Calculated properties

r2SCAN ΔSCF on r2SCAN+rVV10 geometries gives a surface Zr atom (bonded to 6 O, and to O of the adsorbate; 1.3 Å below the adsorbate-free surface's top heavy atom) beside intact adsorbed H2O on hydroxylated m-ZrO2(-111) slab with 4.5 bridge-bonded OH per nm² of surface (areal coverage of 0.75 per square nanometer) (remark: its lab check passed, but had no case like this; its calibration, in a metal, may not carry over; a bond of the surface opens; less sure for a transition metal in a compound) a Zr 3d5/2 BE (vs. E_vac of the adsorbate-free surface, one-point calibration to experiment) of 186.43 eV.